DFT results

Q: What does PBE0-D3(BJ) on r2SCAN+rVV10 geometries give for the reaction Ge-O + HCl → Ge-Cl + H-O of one molecule with one Ge-O bond in a-GeO2 (site selected as typical, Ge–O distance 1.75 Å, first shell of 4 O for the attacked Ge and 2 Ge for the leaving O, Ge–O–Ge = 126°) (remark: not checked against measurements; a learned potential made the glass)?
A: The insertion energy of the intact molecule from the gas phase to a site beside the bond in the empty glass is -0.33 eV.

Task: estimate the rev-vdW-DF2 result for SiH3CH3* → SiH2CH3* + H* on the Si-terminated tetragonal MoSi2(112) surface with 4.0 N(CH3)2/nm² preadsorbed (1.24 nm² surface supercell) (remark: this method missed its lab check on clean surfaces' barriers; the barrier may be too high, as the path starts above the reactants' lowest state; the saddle has no imaginary mode on a rigid slab; the barrier may be too low, as DFT didn't follow the whole path).
Answer: ETS − EIS, with the adsorbed reactant as initial state 1.03 eV, reverse activation barrier from the separately adsorbed products 1.38 eV and transition-state level on the energy profile, with the gas-phase reactant as zero 0.74 eV